With G0W0 with spin-orbit coupling, we obtain for Cd2SrAs2 in P-3m1 a theoretical energy gap of 0.9 eV.